First-principles data

| Formula | Space group | Functional | Remark | Result |
|---|---|---|---|---|
| Mn2Fe5 | R-3m | PBE | doubtful | volume 10.4 Å^3/atom |
| KCuNbN<sub>2</sub> | P-4m2 | PBEsol | - | cell length a 3.669 angstrom; c-axis lattice parameter 6.224 angstrom; ρ 4.432 g cm⁻³; avg. NN distance r<sub>NN</sub> 2.215 angstrom; min. K–1NN distance 2.851 angstrom; longest K–neighbour distance in the first coordination sphere 3.112 angstrom |